Computed values

Crystal  Symmetry  Case  Method  Result
Cu2In3Bi  Fmm2  -  hybrid DFT (HSE06)  ΔE_f 0.00 eV per atom
VSn3Se8  P-3m1  -2.25% biaxial strain in the (0001) plane  HSE06+D3(BJ)  net spin moment 0.08 μ_B/atom
Sn2AuSb3  Cc  -  DFT (PBEsol)  atomic volume 33.3 Å^3/atom
IrNiCo  P3m1  -  r2SCAN-L  theoretical band gap 0.00 eV
Al3ScP4S12Se4  P1  -  M11-L  harmonic mean of the directional hole effective masses 1.753 m0
PdPtFe2  Pmmm  -  EAM (force field)  lowest zone-centre optic mode frequency (negative when imaginary) 81.75 cm^-1
monoclinic Cu2GeS3  Cc  -  PET-OMat-S (machine-learned potential)  atomic volume 18.8 Å^3/atom
Co2Pt6Ni  Fmmm  -  PBEsol+DMFT  largest lasting magnetic moment of any d shell in the paramagnetic regime 1.526 Bohr magnetons; largest instantaneous d-electron local moment 1.899 Bohr magnetons; m*/m_band 2.479
ordered PbGe0.2Sn0.8  R3m  -  PET-MAD-S 1.6 (machine-learned potential)  B_0 38 GPa
FeBe5  F-43m  -  TM  atomic volume 8.1 Å^3/atom
CrTiHf2N4  Imma  Imma order with 62% unlike pairs  DFT (PBEsol)  D(E) averaged from about 0.4 eV below to about 0.4 eV above E_F 0.433 states/eV per atom; spin polarization near E_F -11.20 %; largest atomic spin magnetic moment 1.263 Bohr magnetons; total-energy difference E − E(ordered Cmmm) -11.51 meV/atom
NiFeCo2S6  R3  -0.75% uniaxial strain along [0001]  DFT (PBEsol)  mean transverse normal strain 0.236 %